First-principles data

Compound & Case & Method & Remark & Result \\
\hline
BrF3 adsorbed on α-cristobalite SiO2(101) with 4.9 single silanols per nm² & coverage 0.61 per nm², intact & ωB97M-V//r2SCAN+rVV10 & the same calculation in r2SCAN+rVV10 missed its lab check & energy of adsorption, negative when adsorption is favorable -0.77 eV \\
SiH3Cl adsorbed on silicon (100)-(2×1) with one OH and one H on every dimer, the OH groups lined up on the same side of the row & not dissociated, surface concentration 0.85E14 cm-2 & HSE06-D3//r2SCAN+rVV10 & not checked against measurements & energy of adsorption, negative when adsorption is favorable -0.49 eV \\
(CH3)3SiCl adsorbed on the clean GaAs(110) surface & not dissociated, surface concentration 0.74E14 cm-2 & rev-vdW-DF2//r2SCAN+rVV10 & the same calculation in r2SCAN+rVV10 missed its lab check & energy of adsorption, negative when adsorption is favorable -0.50 eV \\
SiH2(NHtBu)2 adsorbed on fluorinated β-Ga2O3(010), with 2.9 terminal F and 8.7 bridging F per nm² & not dissociated, surface concentration 0.49E14 cm-2 & ωB97M-V//r2SCAN+rVV10 & not checked against measurements; the surface is metastable, as it has a lower form; at best metastable, as a reacted form is lower in r2SCAN+rVV10; a bond of the surface opens & energy of adsorption, negative when adsorption is favorable -2.40 eV \\
adsorbed CH3 on β-Si3N4(0001) with surface densities of 6.0 nm⁻² NH2 and 6.0 nm⁻² NH & not dissociated, surface concentration 0.67E14 cm-2 & ωB97M-V//r2SCAN+rVV10 & not checked against measurements & energy of adsorption, negative when adsorption is favorable -0.16 eV \\
CF2 adsorbed on bare NiSi(010), in the setting Pnma, whose b is the shortest axis & coverage 0.89 per nm², intact & vdW-DF2 & not checked against measurements; the thin slab distorts; the surface is metastable, as it has a lower form; at best metastable, as a reacted form is lower in r2SCAN+rVV10; a bond of the surface opens & energy of adsorption, negative when adsorption is favorable -2.20 eV \\
HfCl4 adsorbed on bare monoclinic HfO2(001) & coverage 0.95 per nm², intact & RPBE-D3//r2SCAN+rVV10 & not checked against measurements; partly dissociated, with a bond stretched by over 18%; the surface is metastable, as it has a lower form; a bond of the surface opens & energy of adsorption, negative when adsorption is favorable -3.02 eV \\
N2 adsorbed on Rh(111) & - & optB88-vdW//rev-vdW-DF2 & the same calculation in rev-vdW-DF2 missed its lab check & Ead (negative = bound) -0.63 eV; formation energy (reference species: NH3(g), H2(g)) 0.92 eV \\